a shorted capacitor of tetragonal (P4mm) KNbO3 (001) between Ir(001) electrodes (17 cation planes thick, ending in KO, fcc Ir strained to fit the film, abrupt single-domain model) was studied in r2SCAN+rVV10 (remark: not checked against measurements), where its lowest eigenvalue of the in-plane strain tensor of the electrode matched to the film (tension positive) equals 3.2 % and its algebraically larger principal strain of the electrode made commensurate with the film (compression negative) equals 3.2 %. CH₃CH₂CH₂CH₃ on the mixed cobalt/silicon-terminated CoSi (100) surface was studied in detailed balance with unit sticking on optB88-vdW//rev-vdW-DF2 (remark: the same calculation in rev-vdW-DF2 missed its lab check on binding energies), where its log10(k_des/s⁻¹) at 200 °C equals 9.2, its log10(k_des/s⁻¹) at 300 °C equals 10.3 and its log10(k_des/s⁻¹) at 400 °C equals 11.1. Within ωB97M-V//ωB97X-D3(BJ), the gas-phase dissociative ionization e⁻ + AgCl → Ag + Cl⁺ + 2 e⁻ (remark: not checked against measurements) is found to have a minimum energy thermochemically required for the reaction at 0 K of 16.31 eV. A Ga atom (bonded to 4 O; 3.56 Å from the defect) at interstitial H (charge -1; as a hydroxyl; nearest metals Zn at 2.5 Å, Zn at 2.5 Å, Zn at 3.2 Å, Ga at 3.6 Å and In at 3.6 Å) in amorphous InGaZnO4 of low density (4.75 g/cm³) was studied in HSE06 on r2SCAN geometries (remark: such values missed their lab check; a learned potential made the glass; metals trap two of the electrons, and in HSE06 such forms are almost never as stable as charge +1; the sign means little, as η is near 1), where its ⁷¹Ga quadrupole coupling constant (C_Q) equals -14.5 MHz. An inhibitor layer of 3-hexyne (bound by hexyne + H* → C6H11*) on m-ZrO₂(1̄11) hydroxylated with 4.5 bridging OH nm⁻² (1.33 nm² cell) was studied in rev-vdW-DF2//r2SCAN+rVV10 (remark: r2SCAN+rVV10 missed its lab check on layers' densities and losses; sensitive to the site; this layer may not form), where its coverage-dependent reaction energy per added molecule (0 to 0.8 molecules per nm²) equals -1.78 eV, its coverage-dependent reaction energy per added molecule (0.8 to 1.5 molecules per nm²) equals -1.89 eV, its coverage-dependent reaction energy per added molecule (1.5 to 2.3 molecules per nm²) equals -1.71 eV, its coverage-dependent reaction energy per added molecule (2.3 to 3 molecules per nm²) equals -1.75 eV and its coverage-dependent reaction energy per added molecule (3 to 3.8 molecules per nm²) equals -0.89 eV. Within r2SCAN, Re segregant at the Σ3 (111)[11̄0] STGB in bcc Mo (substituting for Mo 1.9 Å from the boundary plane, one solute atom per 0.69 nm²) (remark: this method missed its lab check) is found to have a dopant or impurity segregation energy, bulk Mo substitutional site as zero (negative if trapped) of -0.07 eV. Within PBEsol, a single Ru adatom at an A step (with a square microfacet), with Ti in every third site of its edge, of Ru(0001) (remark: the same calculation in r2SCAN+rVV10 missed its lab check on metal adatoms; the added element's arrangement is assumed; one such structure, met by chance) is found to have an adsorption energy referenced to the free atom, for the incorporated or reconstructed state of -7.721 eV. Iridium vacancy migration in iridium(IV) oxide [No. 136] (self-diffusion, rich limits set by the pure elements or spontaneous vacancies, ignoring other compounds) was studied in RPBE on r2SCAN geometries (remark: the same calculation in r2SCAN missed its lab check; a lower path may be missing; diffusion in real samples may be far faster), where its Ea for diffusion, equilibrium cv, Ir-rich equals 6.26 eV and its Ea for diffusion, equilibrium cv, O-rich equals 4.44 eV. Within ωB97M-V//r2SCAN+rVV10, the reaction Hf(CH3CN)* + 4 F* → Hf vacancy + HfF4(CH3CN)(g) at a top Hf atom (originally bonded to already come out onto the surface, 6.3 Å from its site, and has 6 F) on fluorine-terminated m-HfO₂(1̄11) with a F surface density of 18.3 nm⁻² (in a rebuilt form of the surface, 1.31 nm² cell) (remark: not checked against measurements; the surface has many rebuilt forms, and lower ones may exist; the surface is metastable, as it has a lower form) is found to have an etch product desorption energy of 3.44 eV. an isolated neutral Ni–Pt atom pair (lowest electronic state found, classical scattering by the repulsive part of the potential, by centre-of-mass energy) was studied in scalar-relativistic CCSD(T) (remark: not checked against measurements; less sure, as one determinant describes the pair poorly), where its transport cross-section σtr at E = 100 eV equals 4.27 Å². Within HSE06 ΔSCF on r2SCAN+rVV10 geometries, an In atom (bonded to 3 Cl) of gaseous indium trichloride (InCl3) (isolated molecule) (remark: its lab check passed, but lacked some of these elements) is found to have an In 3d5/2 binding energy shift relative to In bonded to 3 C in gas-phase trimethylindium of 2.84 eV. Within r2SCAN+SOC + Boltzmann transport with a constant mean free path, Zr₅Te₄ [No. 87] (r2SCAN structure) (remark: the same calculation in r2SCAN missed its lab check) is found to have a nH(295 K) from the magnitude of the mean Hall coefficient of 3.86 ×10²² cm⁻³ and a Hall mobility per nanometre of carrier mean free path (T = 295 K) of 0.622 cm² V⁻¹ s⁻¹. Within HSE06 on r2SCAN geometries, the (111) coherent twin boundary in carbon [No. 227] (with 10×10²⁰ free electrons per cm³) (remark: not checked against measurements; the cell has little or no gap) is found to have a planar fault energy of 168 mJ/m². The point defect V_In in ZB indium monophosphide (charge -2, spin 1/2, about C3v symmetry, nucleus: In with 4 P at 2.55 to 2.58 Å, 2.56 Å from the atom with the most spin, mean of 3 alike) was studied in HSE06 (remark: the isotropic part lacks core polarization), where its ¹¹⁵In HFC tensor principal value closest to zero equals -89.4 MHz, its ¹¹⁵In A-tensor principal component (middle in magnitude) equals -93.5 MHz and its ¹¹⁵In HFC tensor principal value of greatest magnitude equals -99.0 MHz. Within PBEsol ΔSCF on HSE06 geometries, an O atom (bonded to 1 Si at 1.67 Å and 2 Hf at 2.10 to 2.11 Å; 2.3 Å from the defect's centre; 0.3 Å into the monoclinic HfO2 from the interface) at an O vacancy (charge +1; spin moment 1 μB; 2.6 Å into the monoclinic HfO2 from the interface) in a stack of m-HfO₂(001) on a-SiO₂ (remark: atoms' shifts narrowly missed their lab check; one small model of the interface) is found to have an O 1s core-level shift in the initial-state approximation, referenced to the average over interior sites of defect-free m-HfO₂ of 0.50 eV and a core-hole screening contribution to the O 1s binding energy shift, referenced to the average over interior sites of defect-free m-HfO₂ of 0.53 eV. the 2H polytype of WS₂ (P63/mmc) with nitrogen replacing 6.25% of the sulfur (2.3×10²¹ dopant atoms per cm³) (bulk layered crystal, periodic array of neutral dopants, at the undoped r2SCAN+rVV10 lattice, no spin-orbit coupling) was studied in TASK on r2SCAN+rVV10 geometries (remark: not checked against measurements; its carriers are neither clearly free nor bound; the valence band edge is ill-defined), where its energy shift upon doping of the lowest component of the split valence band maximum equals -0.514 eV, its spectral weight of the lowest sublevel of the split valence band edge equals 42 %, its energy of the second-lowest VBM-derived level in the doped crystal relative to the undoped VBM equals 0.840 eV and its spectral weight (SW) of the second lowest of the levels split from the top of the valence band equals 49 %.